First-principles data

AgPdAs2O7 in C2 was studied in r2SCAN, where its mean Bader charge (Ag) equals 0.84 e, its mean Bader charge (Pd) equals 1.40 e, its mean Bader charge (As) equals 2.79 e and its mean Bader charge (O) equals -1.12 e. BiHfSe in C2/m was studied in r²SCAN+rVV10, where its mean Bader charge (Bi) equals -0.60 e, its mean Bader charge (Hf) equals 1.69 e and its mean Bader charge (Se) equals -1.08 e. Within r²SCAN+U, rhombohedral PrNiO3 is found to have a mean Bader charge (Pr) of 2.22 e, a mean Bader charge (Ni) of 1.44 e and a mean Bader charge (O) of -1.22 e. BaSr7Cu2Co6O24 in Amm2 was studied in r²SCAN+U, where its mean Bader charge (Ba) equals 1.58 e, its mean Bader charge (Sr) equals 1.64 e, its mean Bader charge (Cu) equals 1.38 e, its mean Bader charge (Co) equals 1.75 e and its mean Bader charge (O) equals -1.10 e. RuI3Cl in Cmcm was studied in r²SCAN+rVV10, where its mean Bader charge (Ru) equals 0.72 e, its mean Bader charge (I) equals -0.07 e and its mean Bader charge (Cl) equals -0.52 e. Ba7AgSb2O2 in I4/mmm was studied in r²SCAN+rVV10, where its mean Bader charge (Ba) equals 1.24 e, its mean Bader charge (Ag) equals -1.85 e, its mean Bader charge (Sb) equals -1.91 e and its mean Bader charge (O) equals -1.49 e. Within r²SCAN+rVV10, Ta3SeI4Br3 in P3m1 is found to have a mean Bader charge (Ta) of 1.43 e, a mean Bader charge (Se) of -0.75 e, a mean Bader charge (I) of -0.49 e and a mean Bader charge (Br) of -0.53 e. Within r2SCAN, Zr3RhAu2Zn3 in P-62m is found to have a mean Bader charge (Zr) of 1.56 e, a mean Bader charge (Rh) of -1.10 e, a mean Bader charge (Au) of -1.62 e and a mean Bader charge (Zn) of -0.12 e. Within r²SCAN+rVV10, AlNbBr8 in Cmcm is found to have a mean Bader charge (Al) of 2.36 e, a mean Bader charge (Nb) of 2.11 e and a mean Bader charge (Br) of -0.56 e. Within r2SCAN, BaIrZnAl2 in P4/mmm is found to have a mean Bader charge (Ba) of 1.05 e, a mean Bader charge (Ir) of -3.89 e, a mean Bader charge (Zn) of 0.08 e and a mean Bader charge (Al) of 1.38 e. La2Pt6Al in P-3m1 was studied in r2SCAN, where its mean Bader charge (La) equals 1.66 e, its mean Bader charge (Pt) equals -0.90 e and its mean Bader charge (Al) equals 2.10 e. Ba2MgAg3As4 in P-4m2 was studied in r2SCAN, where its mean Bader charge (Ba) equals 1.34 e, its mean Bader charge (Mg) equals 1.58 e, its mean Bader charge (Ag) equals -0.10 e and its mean Bader charge (As) equals -0.99 e. TbFe2Al10 in Cmcm was studied in r2SCAN, where its mean Bader charge (Tb) equals 1.40 e, its mean Bader charge (Fe) equals -3.64 e and its mean Bader charge (Al) equals 0.59 e. Within r²SCAN+rVV10, C22H28N6O8Zn in P-1 is found to have a mean Bader charge (N) of -0.99 e, a mean Bader charge (H) of 0.24 e, a mean Bader charge (Zn) of 1.41 e, a mean Bader charge (C) of 0.36 e and a mean Bader charge (O) of -1.27 e. Na2BiNpSe4 in P2/m was studied in r²SCAN+rVV10, where its mean Bader charge (Na) equals 0.86 e, its mean Bader charge (Bi) equals 1.19 e, its mean Bader charge (Np) equals 1.79 e and its mean Bader charge (Se) equals -1.17 e. Within r2SCAN, SrYF5 in P4/mmm is found to have a mean Bader charge (Sr) of 1.75 e, a mean Bader charge (Y) of 2.42 e and a mean Bader charge (F) of -0.83 e.